Computed values

Calculations on the etch step (*Si)3SiF + H(g) → (*Si)2SiHF + *Si• (H• breaking the Si-Si back bond) on Si(111) capped by a monolayer of F, one on each topmost Si (1.15 nm² cell) with r2SCAN+rVV10 (remark: the saddle may be that of another motion) yield a ΔE$_{ZPE}$ for the barrier measured from the adsorbed state of 0.01 eV and a ZPE(TS) − ZPE(separated reactants) of 0.04 eV.